We ran LAK on r2SCAN geometries on an H on metal at an O vacancy holding one H (charge +1) in amorphous Ga₂O₃ (a-Ga₂O₃) (remark: such values missed their lab check, which had only other elements; a learned potential made the glass; some sites include a lasting rearrangement of the glass) and found that its ²H C_Q magnitude (mean of 24 sites) is 0.077 MHz, its ²H quadrupole coupling e²qQ/h (C_Q), smallest magnitude among 24 sites is 0.053 MHz, its highest absolute value of C_Q(²H) across 24 sites is 0.098 MHz, its 1σ width of the distribution of ²H quadrupolar coupling (C_Q) magnitudes over 24 sites is 0.011 MHz, its average of abs(C_Q) for hydrogen-2 over the 8 sites where it is bound to 1 Ga is 0.082 MHz and its average of abs(C_Q) for hydrogen-2 over the 15 sites where it is bound to 2 Ga is 0.075 MHz.
We ran r2SCAN+rVV10 on a C atom (bonded to 2 C and F; one of 2 alike) of intact adsorbed hexafluorobutadiene on clean Ge(100)-p(2×2) with buckled dimers (at a coverage of 0.78/nm²) and found that its smallest bond length d(C–C) is 1.34 Å, its largest bond length d(C–C) is 1.50 Å, its internuclear distance of the carbon-fluorine bond is 1.34 Å and its perpendicular height above the outermost heavy atom of the adsorbate-free substrate is 1.4 Å.
We ran PBEsol on HSE06 geometries on substitutional Ni on the Si site in sinoite (Si₂N₂O) (charge 0, spin 2, about C1 symmetry, nucleus: Ni with 1 O at 1.77 Å and 3 N at 1.84 to 1.90 Å, part of the defect and with the most spin) (remark: transition-metal guests' couplings missed their lab check; the orbital term is left out, and may be large) and found that its ⁶¹Ni anisotropic hyperfine interaction constant b (A_∥ = a + 2b) is 8.29 MHz.
When the reaction Ni(CH2CHCH2)(Cp)* → Ni(CH2CCH2)(Cp)* + H* on Ni-terminated δ-Ni2Si(100) (axes b < a < c) precovered with 5.7 CH3 per nm² (1.05 nm² surface supercell) is calculated with harmonic transition-state theory on optB88-vdW//rev-vdW-DF2 (remark: the same calculation in rev-vdW-DF2 missed its lab check on clean surfaces' barriers; the layer rearranges into a higher form than its reference, and a lower one may exist; may be too fast, as any rise to the separated fragments isn't counted), the log10 of the forward rate constant in s⁻¹ at 200 °C is 5.0, the log10 of the forward rate constant in s⁻¹ at 300 °C is 6.4 and the log10 of the forward rate constant in s⁻¹ at 400 °C is 7.4.